First-principles data

Calculations on Rb2LuGaBrCl5 (P1) with HSE06 yield an effective mass of electrons of 0.71 mₑ. With HSE06, we obtain for Cd3Be3S2Se4 (P3m1) an effective mass of electrons of 0.22 mₑ.